| Compound | System | Functional | ²⁷Al quadrupolar coupling constant [MHz] | η | net spin within the atom's Voronoi cell [electrons] | Integrated s spin density inside the atomic PAW sphere [electrons] | Atomic p spin population ρp (PAW sphere) [electrons] | d-projected spin magnetization within the atom's PAW sphere [electrons] |
|---|---|---|---|---|---|---|---|---|
| wurtzite AlN | zinc-zinc pair (Zn_Al–Zn_Al), charge -1, spin 1/2, about Cs symmetry, nucleus: Al with 4 N at 1.86 to 1.90 Å, 1.86 Å from the atom with the most spin, mean of 2 alike | hybrid DFT (HSE06) | 2.96 | 0.78 | -0.001 | -0.003 | -0.004 | 0.003 |